Calculated properties

r2SCAN+U run on monoclinic KPb2CeBr8 [#10] finished: volume = 38.3 Å³/atom
r2SCAN run on rhombohedral KSc(CO3)2 [#148] finished: electron effective mass mn* (density of states) = 1.4 m₀, electron effective density of states (Nc) at 300 K = 4.1e+19 cm⁻³, energy of the next conduction band above the lowest one = 0.79 eV, effective mass of holes = 11 m₀, density of states effective mass of holes = 20 m₀, NV (300 K) = 2.2e+21 cm⁻³
r2SCAN run on Si(PO4)(OH) [C2/c] finished: calculated density = 3.30 g/cm^3
r2SCAN+rVV10 run on CsSrHoCl6 [P312] finished: average Bader volume per Cs atom = 39.9 Å3, average Bader volume per Sr atom = 19.0 Å3, average Bader volume per Ho atom = 14.7 Å3, average Bader volume per Cl atom = 37.1 Å3
r2SCAN with spin–orbit coupling run on triclinic C5H6ClNO5 [#2] finished: valence-band spin splitting Δv = 0.00 meV, valence-band linear Rashba/Dresselhaus spin-splitting coefficient = 0.00 eV Å, SOC-induced conduction-band spin splitting = 0.00 meV, conduction-band spin-splitting coefficient α = 0.00 eV Å
r2SCAN run on tetragonal TiTaMnRu [#99] finished: partial DOS of Ti 3d states at EF per eV and Ti atom = 0.18, partial DOS of Ta 5d states at EF per eV and Ta atom = 0.16, partial DOS of Mn 3d states at EF per eV and Mn atom = 0.18, partial DOS of Ru 4d states at EF per eV and Ru atom = 0.12
r2SCAN run on orthorhombic Sn3O4 (tritin tetroxide) [#55], Sn-119 Moessbauer spectrometry finished: mean isomer shift δ with respect to CaSnO3 or SnO2 = 2.13 mm/s
r2SCAN run on orthorhombic Nb14RhZn [#65] finished: partial DOS of Nb 4d states at EF per eV and Nb atom = 0.80, partial DOS of Rh 4d states at EF per eV and Rh atom = 0.29, partial DOS of Zn 3d states at EF per eV and Zn atom = 0.022
r2SCAN+rVV10 run on monoclinic LaCeBr4 [#10] finished: Js = 0.11 T, degree of spin polarisation at the Fermi energy = 25 %
r2SCAN shifted to the HSE06 gap run on Sr2InRuO6 [P21/c] finished: index of refraction at 589 nm for light polarized 50° from the c-axis = 2.37, refractive index at 589 nm for light polarized at 37° to a = 2.38, n(589 nm) at 33° from the b axis = 2.41
r2SCAN run on ScNi4Ga [F-43m] finished: formation energy from the elements = -0.41 eV/atom
r2SCAN run on monoclinic Ba2Mn2P2N [#12] finished: N quadrupolar coupling magnitude = 0.477 MHz, N NQR frequency ν_NQR (highest line) = 0.411 MHz